Computed values

manganotapiolite (MnTa2O6)
functional: DFT-PBE
formation energy per atom: -2.53 eV atom⁻¹

cubic Pb2AlTaO6 [Fm-3m]
functional: DFT (r2SCAN)
bulk modulus: 192 GPa

SiCl [P-3m1]
functional: r2SCAN+rVV10
rigidity modulus: 16 GPa
E: 39 GPa

tetragonal Sr2CrF6 [I4/mmm]
functional: r2SCAN+U
formation energy per atom: -3.60 eV atom⁻¹

monoclinic Al2O2ClF [P2_1/m]
functional: r2SCAN+rVV10
mass per unit volume: 3.02 g/cm3
energy relative to competing phases: 29 meV atom⁻¹
cohesion energy: 5.69 eV atom⁻¹

Sr2OI2 [Ibam]
functional: diffusion Monte Carlo on cohesion (with LDA's fixed nodes)
atomisation energy per atom calculated with diffusion QMC: 4.20 eV atom⁻¹

PrBi2O4I [P4/mmm]
functional: DFT-PBE
mass per unit volume: 7.80 g/cm3
energy relative to competing phases: -67 meV atom⁻¹

La2NiO4 [Cmce]
functional: a study of an altermagnet's splitting in HSE06 (with r2SCAN+U's k-mesh correction)
mean AM spin splitting at the HSE06 level: 0.013 eV

RbRuO3 [Pm-3m]
functional: DFT (r2SCAN)
formation energy per atom: -1.26 eV atom⁻¹

Sr5SnBr6 [C2/m]
functional: r2SCAN+rVV10
remark: the crystal is unstable
energy of decomposition with release of solid Br: 3.53 eV per Br atom

LiNi2FeO4 [P2/c]
functional: r2SCAN+U
highest magnetic moment on any atom: 3.96 μB
magnetic polarization J: 0.80 T
energy advantage of parallel spin alignment over the best alternative arrangement: -92 meV per magnetic atom

triclinic Al2Si3O8(OH)2·H2O [P1]
functional: r2SCAN+D4
magnetic moment per atom: 0.00 μB/atom

Pd5TlSb [P4/mmm]
functional: DFT (r2SCAN)
magnetic moment per atom: 0.00 μB/atom

orthorhombic CeCo4P2 [Cmmm]
functional: DFT (r2SCAN)
mass per unit volume: 7.56 g/cm3
cohesion energy: 4.86 eV atom⁻¹
total DOS at the Fermi energy: 0.902 per eV per atom

Zr2TeBr6 [C2/m]
functional: r2SCAN+rVV10
magnetic moment per atom: 0.00 μB/atom

monoclinic Li2MgGeO4 [Pc]
functional: r2SCAN, from the elastic constants
polycrystalline longitudinal sound velocity: 6.62 km s⁻¹
polycrystalline transverse sound velocity: 3.70 km s⁻¹
ΘD (elastic): 554 K